{"compound": "WMo", "space_group": "Fd-3m", "method": "the Boltzmann equation for a metal (on r2SCAN's electron-phonon coupling, with PBEsol's spin-orbit correction)", "electronic mean free path ℓ at T = 300 K from r²SCAN, with any spin–orbit coupling correction included [nm]": 15.3, "phonon-limited electrical resistivity at 300 K (r2SCAN, including any spin-orbit correction) [μΩ-cm]": 6.99, "300 K resistivity of 8-nm-wide square nanowires from r2SCAN, corrected for spin-orbit interaction where applicable [μΩ-cm]": 20.4, "Drude relaxation time at 300 K (r2SCAN, with any spin-orbit correction) [fs]": 14.8, "r2SCAN electrical resistivity anisotropy ratio (max/min, including any SOC correction)": 1.00, "phonon-limited resistivity at 300 K along the most conductive direction (r2SCAN, with any spin-orbit correction) [μΩ-cm]": 6.99}
{"compound": "Ba2ZnP2", "space_group": "Ibam", "method": "Boltzmann equation in r2SCAN+rVV10", "off-diagonal fraction κOD/κL at 300 K (BTE, r2SCAN) [%]": 6.00, "ratio of largest to smallest principal lattice thermal conductivity at 300 K from the phonon Boltzmann equation at the r²SCAN level": 1.53, "lowest directional κL at 300 K (r2SCAN, phonon BTE) [W/(m·K)]": 1.72, "mean phonon Γ/ω at 300 K (r2SCAN BTE) [%]": 2.60, "isotropically averaged lattice contribution to the thermal conductivity at 300 K (vdW-corrected r2SCAN) [W/(m·K)]": 2.18}
{"compound": "Zr2NiGe2", "space_group": "C2/m", "method": "DFT (r2SCAN)", "ratio of the second-largest to the largest principal plasma energy": 0.91, "flat-surface solar absorptance [%]": 48, "daylight transmittance at a film thickness of 10 nm [%]": 25, "LSPR quality factor −ε′/ε″ (λ = 633 nm)": 0.00, "optical reflectance for 633 nm light [%]": 52, "reflectance contrast between polarisations at 633 nm [points]": 4}
{"compound": "stannite Ag2CdGeSe4", "space_group": "I-42m", "method": "r2SCAN+rVV10", "volumetric mass density [g/cm^3]": 5.71, "signed distance to the hull of all other phases (positive above) [meV per atom]": 20, "E_coh per atom [eV per atom]": 3.14}
{"compound": "Tl3PO4", "space_group": "P63", "method": "r2SCAN+rVV10", "formation energy per atom [eV per atom]": -1.70}
{"compound": "Mg2GeO4", "space_group": "P-3m1", "method": "DFT (r2SCAN)", "shear modulus G [GPa]": 68, "tensile modulus [GPa]": 172, "measured": "Mg2GeO4 (spinel, Fd-3m): shear modulus 110 GPa (single crystal, 298 K)"}
{"compound": "K2Sb4S7", "space_group": "C2/c", "method": "r2SCAN+rVV10", "static εr": 16.6}
{"compound": "arsenic pentafluoride", "space_group": "P63/mmc", "method": "r2SCAN+D4", "volumetric mass density [g/cm^3]": 3.32, "signed distance to the hull of all other phases (positive above) [meV per atom]": -335}